{"formula": "cubic Fe3Si", "sg": "Fm-3m, #225", "xc": "GGA-PBEsol", "mean spin polarisation of a current that phonons alone scatter [%]": 11, "largest spin polarisation along any direction of a current that phonons alone scatter [%]": 11, "size of the mean spin polarisation of a current that phonons alone scatter [%]": 11}
{"formula": "Heusler Co2FeSi", "xc": "GGA-PBEsol", "mean spin polarisation of a current that phonons alone scatter [%]": 95, "largest spin polarisation along any direction of a current that phonons alone scatter [%]": 95, "size of the mean spin polarisation of a current that phonons alone scatter [%]": 95, "phonon-limited resistivity at 300 K along the best direction [μΩ cm]": 7.02}
{"formula": "orthorhombic Mn2BiSb", "sg": "Pmmn, #59", "xc": "GGA-PBEsol", "mean spin polarisation of a current that phonons alone scatter [%]": 47, "largest spin polarisation along any direction of a current that phonons alone scatter [%]": 85, "size of the mean spin polarisation of a current that phonons alone scatter [%]": 47, "phonon-limited resistivity at 300 K along the best direction [μΩ cm]": 14.80}